compound & symmetry & theory & mean Bader basin volume (Sr) [Å³] & mean Bader basin volume (La) [Å³] & mean Bader basin volume (Mg) [Å³] & mean Bader basin volume (Ru) [Å³] & mean Bader basin volume (O) [Å³] \\
\hline
SrLaMgRuO6 & Pc & r²SCAN & 15.4 & 17.7 & 4.4 & 9.5 & 12.6 \\